{"formula": "LiCuAl2S4", "sg": "I-4", "xc": "DFT (PBEsol)", "hole mass (harmonic mean over directions) [m_e]": 1.075}